DFT results

regular Si-Si bond with added H near the interface of SiO2 on relaxed Si0.25Ge0.75(001), distance from interface 2 into the Si0.25Ge0.75: 0.7 Å | TASK (remark: one site in one model; a metastable level in HSE06; the passivant doesn't stay bonded at the defect; the defect moves or rebonds away from this site; its rebonding leaves an atom further out short of a bond; the same calculation in HSE06 missed its lab check) | transition level above valence band of Si0.25Ge0.75 (0/-1): 0.31 eV